Calculated properties

- surface step Mo(OH)* + H* → Mo* + H2O* on a Mo(110) surface: harmonic transition-state theory on RPBE//rev-vdW-DF2 (remark: the saddle is only one stage's, and another may be higher; DFT didn't follow the whole path) log10 of the forward rate constant in s⁻¹ (200 °C, per site at unit coverages) -0.9, log10 of the forward rate constant in s⁻¹ (300 °C, per site at unit coverages) 1.7, log10 of the forward rate constant in s⁻¹ (400 °C, per site at unit coverages) 3.5, log10 of the backward rate constant in s⁻¹ (300 °C, per site at unit coverages) 9.4
- bond scission of adsorbed CH2CC that gives CHCC* and H* on ruthenium (10-15): harmonic transition-state theory on r2SCAN+rVV10//rev-vdW-DF2 (remark: the same calculation in rev-vdW-DF2 missed its lab check on barriers) log10 of the forward rate constant in s⁻¹ (200 °C) 5.6, log10 of the forward rate constant in s⁻¹ (300 °C) 7.0, log10 of the forward rate constant in s⁻¹ (400 °C) 8.0, log10 of the backward rate constant in s⁻¹ (300 °C, per site at unit coverages) 6.2
- SiH2N(CH3)2* → N(CH3)2* + SiH2* over the Si-terminated (011) facet of PtSi (b < a < c): harmonic transition-state theory on optB88-vdW//rev-vdW-DF2 (remark: the same calculation in rev-vdW-DF2 missed its lab check on barriers) log10 of the forward rate constant in s⁻¹ (200 °C) 7.9, log10 of the forward rate constant in s⁻¹ (300 °C) 8.9, log10 of the forward rate constant in s⁻¹ (400 °C) 9.6, log10 of the backward rate constant in s⁻¹ (300 °C, per site at unit coverages) 8.1
- the reaction Co(acac)* + H* → Co* + Hacac* on Al/Co-terminated CoAl(110), Hacac: acetylacetone (enol), acac: acetylacetonate: harmonic transition-state theory on rev-vdW-DF2 (remark: this method missed its lab check on barriers; the program warned about an electronic state; only an estimate, as no saddle converged) log10 of the forward rate constant in s⁻¹ (200 °C, per site at unit coverages) -12.2, log10 of the forward rate constant in s⁻¹ (300 °C, per site at unit coverages) -7.6, log10 of the forward rate constant in s⁻¹ (400 °C, per site at unit coverages) -4.3, log10 of the backward rate constant in s⁻¹ (300 °C, per site at unit coverages) 3.3